{"compound": "Ga₃O₃N", "space_group": "#166", "system": "(022̄1) facet", "method": "r²SCAN", "surface formation energy [J m-2]": 1.7}
{"compound": "Mg₂IrAl", "space_group": "#216", "system": "(110) facet", "method": "r²SCAN", "surface formation energy [J m-2]": 1.1}